Holes in the valence band of Au₂B₂SeS₃ (C2) was studied in r2SCAN+SOC, where its highest power factor over relaxation time (with a coefficient of at least 100 microvolt per K, 300 K) equals 4.0 ×10¹⁰ W/(m K² s).
Within r2SCAN+SOC, holes in CuGaTe2 (R3m) (remark: The undoped crystal's own electrons and holes change the coefficient by 10 μV/K or more up to 10²⁰ per cm³ at 300 K, up to 10²¹ at 600 K and up to 10²¹ at 900 K, and the second set's often at heavier doping and lower temperature too. Those values, of which some even have their sign reversed, hang on the overlap, and on giving electrons and holes the same relaxation time. r2SCAN can close a real gap. HSE06 gives these bands no gap) is found to have a highest power factor over relaxation time (300 K) of 2.2 ×10¹⁰ W/(m K² s), a highest power factor over relaxation time (600 K) of 6.1 ×10¹⁰ W/(m K² s) and a highest power factor over relaxation time (900 K) of 7.6 ×10¹⁰ W/(m K² s).